Computed values

I in place of one Al atom 4.0 Å below the Al-terminated Al3Ti(110) surface | RPBE on rescaled rev-vdW-DF2 geometries (remark: the same calculation in rev-vdW-DF2 missed its lab check on pure metals) | incorporation energy of I in place of Al (I supplied by gaseous HI minus ½ H₂, displaced atom going to crystalline Al): 2.84 eV
amorphous indium zinc oxide with an atomic In:Zn ratio of 2:1, O atom (bonded to 3 In and 1 Zn at 2.08 to 2.25 Å), defect-free, quenched sample 2 | LAK on r2SCAN geometries (remark: such values missed their lab check; a learned potential made the glass) | nuclear quadrupole coupling constant C_Q of ¹⁷O: -2.01 MHz